DFT results

According to HSE, TlF (Pbcm) has a theoretical least direct gap of 3.87 eV, a theoretical band gap with spin-orbit coupling of 3.43 eV and a theoretical least direct gap with spin-orbit coupling of 3.73 eV.
At the HSE level, CdNa2Cl4 (Pbam) shows a theoretical least direct gap of 5.15 eV and a theoretical band gap with spin-orbit coupling of 5.11 eV.
At the r²SCAN+rVV10 level, PaCuKSe3 (Cmcm) shows a theoretical least direct gap of 0.76 eV and a theoretical band gap with spin-orbit coupling of 0.61 eV.
At the r²SCAN+U level, VZn2Tl3F9 (P-3m1) shows a theoretical least direct gap of 1.66 eV and a theoretical band gap with spin-orbit coupling of 1.50 eV.
According to r²SCAN+rVV10, Ag2SHCl (P4mm) has a theoretical least direct gap of 2.98 eV.
According to HSE, UOTe (P4/nmm) has a theoretical least direct gap of 0.10 eV.
According to HSE, NpCa2K3Se6 (C2/m) has a theoretical least direct gap of 1.47 eV.
According to HSE, Cd2Cu2Sr3P4 (P-3m1) has a theoretical least direct gap of 1.25 eV and a theoretical band gap with spin-orbit coupling of 0.94 eV.
According to HSE, MgLiCl3 (C2/m) has a theoretical least direct gap of 7.03 eV and a theoretical band gap with spin-orbit coupling of 7.00 eV.
At the HSE level, TbCsGeBr6 (P312) (remark: 4f levels left out) shows a theoretical least direct gap of 4.44 eV.
According to HSE, ordered K1.5Na0.5PuO3 (C2/c) has a theoretical least direct gap of 2.96 eV.
At the HSE level, PaLi5O5 (C2/m) shows a theoretical least direct gap of 5.13 eV, a theoretical band gap with spin-orbit coupling of 4.70 eV and a theoretical least direct gap with spin-orbit coupling of 4.72 eV.